DFT results

| formula | space group | system | functional | result |
|---|---|---|---|---|
| RbAgF<sub>2</sub> | R-3m, #166 | (10-10) face, thickness t = 7.1 Å | DFT (PBEsol) | mean nearest-neighbour distance 2.201 Å; film thickness measured between the outermost atomic centers 6.138 Å; separation of the closest pair of atoms 2.004 Å |
| ScTi<sub>2</sub>Sb | Cmcm, #63 | (1 1 0) face, thickness t = 7.8 Å | DFT (r2SCAN) | mean nearest-neighbour distance 2.819 Å; film thickness measured between the outermost atomic centers 6.926 Å; separation of the closest pair of atoms 2.734 Å |
| BaTeO<sub>4</sub> | P2<sub>1</sub>/c, #14 | (0 0 1) face, thickness t = 13.5 Å | hybrid DFT (HSE06) | mean nearest-neighbour distance 2.009 Å; film thickness measured between the outermost atomic centers 11.44 Å; separation of the closest pair of atoms 1.828 Å |
| Hf3Ti2S10 | C2/m | sheet, 2 layers | r²SCAN+D3(BJ) | mean nearest-neighbour distance 2.468 Å; out-of-plane distance between the outermost atoms 8.784 Å; avg. interlayer spacing 5.821 Å |